Computed values

According to GGA-PBEsol, Ta2NbWAl12 (Pmmm) has a lowest ω_opt(Γ) (< 0 if imaginary) of 105.4 cm⁻¹. At the PET-MAD-S 1.6 (machine-learned potential) level, the zinc telluride ZnTe (P63mc) shows a lowest ω_opt(Γ) (< 0 if imaginary) of 34.64 cm⁻¹. According to GGA-PBEsol, Al4SbPAs2 (Pm) (under biaxial strain of -2% in the (001) plane) has a lowest ω_opt(Γ) (< 0 if imaginary) of 46.84 cm⁻¹. According to PET-OMat-S (machine-learned potential), the indium gallium antimonide In4GaSb5 (R3m) has a lowest ω_opt(Γ) (< 0 if imaginary) of 22.49 cm⁻¹. At the GGA-PBE level, VSiC2 (P63mc) shows a lowest ω_opt(Γ) (< 0 if imaginary) of 103.1 cm⁻¹. According to PET-OMat-S (machine-learned potential), In3AlAs3Bi (R3m) has a lowest ω_opt(Γ) (< 0 if imaginary) of 13.73 cm⁻¹. At the GFN1-xTB (tight binding) level, SnSi4C5 (P3m1) (under biaxial strain of +0.8% in the (0001) plane) shows a lowest ω_opt(Γ) (< 0 if imaginary) of 87.79 cm⁻¹. According to MACE-MPA-0 (machine-learned potential), Ni2PCl (P-4m2) (under biaxial strain of +2% in the (001) plane) has a lowest ω_opt(Γ) (< 0 if imaginary) of 92.84 cm⁻¹.